Ni2PtSc2 (P4/mbm) by DFT-r2SCAN => mean Bader basin volume (Sc) 10.3 Å³, mean Bader basin volume (Ni) 16.1 Å³, mean Bader basin volume (Pt) 24.5 Å³